Computed values

iridium oxide in P4_2/mnm, solute Ge atoms, rich limits from the elemental reference phases or the onset of spontaneous vacancy formation, neglecting secondary compound phases by optB86b-vdW on r²SCAN geometries (remark: the same calculation in r2SCAN missed its lab check) → equilibrium activation energy of diffusion by Ir vacancies, from its most stable site (Ir-rich) 7.63 eV, equilibrium activation energy of diffusion by Ir vacancies, from its most stable site (O-rich) 4.79 eV